DFT results

formula  symmetry  system  method  remark  me* [m_0]
C8H18N2Te4  C2/m, no. 12  -  HSE06+D3(BJ)  -  1.18
Mg2Cu4SiGeS6Se2  Cm, no. 8  -  r2SCAN  -  0.28
Pb3Sn2SSe4  R3m, no. 160  -  mTASK  doubtful  0.17
BaF2  P63/mmc  at 12 GPa  LDA  -  0.49
AsOF  P2_1, no. 4  -  rVV10  -  1.14
Cs2YBiS4  P2/m, no. 10  -  r2SCAN  -  0.40
SrPbSnO4  Cmcm, no. 63  -  HLE16  -  0.66
gallium(II) bromide  C2/m, no. 12  -  r2SCAN+rVV10  -  0.40